First-principles data

The (010) surface of SrAg2GaSn (Imm2) (9.0 Å film) was studied in r2SCAN meta-GGA, where its density of states within about 0.2 eV of the Fermi level equals 0.537 states/eV per atom.
the Au4In2SnSb (100) surface (I4/mmm) (11.2 Å slab) was studied in HSE06 hybrid DFT (remark: doubtful), where its density of states within about 0.2 eV of the Fermi level equals 0.388 states/eV per atom.
The (100) surface of YMnNiGe2 (I-4m2) (4.0 Å film) was studied in DFT (PBEsol), where its density of states within about 0.2 eV of the Fermi level equals 0.817 states/eV per atom, its spin polarisation near the Fermi level equals -20.10 % and its largest spin moment on one atom equals 3.235 μB.
Within DFT (PBEsol), the Ti5Rh4Pd (110) surface (P4/mmm) (8.2 Å slab) is found to have a density of states within about 0.2 eV of the Fermi level of 0.992 states/eV per atom.
Within DFT (PBEsol), a (001) film of VMo11 (about 13 Å thick ({110} on the underlying cubic axes), with W for the outermost Mo) (remark: doubtful) is found to have a density of states within about 0.2 eV of the Fermi level of 0.712 states/eV per atom.
Within DFT (PBEsol), AuCu2Zn (I4/mmm) is found to have a density of states within about 0.2 eV of the Fermi level of 0.286 states/eV per atom, a mean Fermi velocity of 11.51 10⁵ m/s, a shear modulus (Hill average) of 38.28 GPa, a Young's modulus (Hill average) of 106.1 GPa, an elastic constant C11 of 180.6 GPa and an elastic constant C12 of 144.5 GPa.
A (10-10) film of BaCu2Al (about 7 Å thick (on the ordered crystal's own axes), with Ag for the outermost Cu) was studied in DFT-LDA (remark: doubtful), where its density of states within about 0.2 eV of the Fermi level equals 0.552 states/eV per atom.
the BaAu2Ga2 (100) surface (I4/mmm) (9.1 Å slab) was studied in HSE06 hybrid DFT, where its density of states within about 0.2 eV of the Fermi level equals 0.576 states/eV per atom.
Within HSE12s, the Sc3SeS2 (100) surface (Immm) (3.7 Å slab) is found to have a density of states within about 0.2 eV of the Fermi level of 0.464 states/eV per atom.
Within DFT (PBEsol), the CrCoB (110) surface (Fmmm) (7.1 Å slab) (remark: doubtful) is found to have a density of states within about 0.2 eV of the Fermi level of 1.011 states/eV per atom, a spin polarisation near the Fermi level of 7.57 % and a largest spin moment on one atom of 1.509 μB.
Within DFT (PBEsol), the CaLaRh4In2 (11-20) surface (P-6m2) (6.8 Å slab) is found to have a density of states within about 0.2 eV of the Fermi level of 0.962 states/eV per atom.
Co4Pt5Zn (P4/mmm) was studied in r²SCAN+rVV10, where its density of states within about 0.2 eV of the Fermi level equals 0.659 states/eV per atom, its spin polarisation near the Fermi level equals -57.85 % and its largest spin moment on one atom equals 2.199 μB.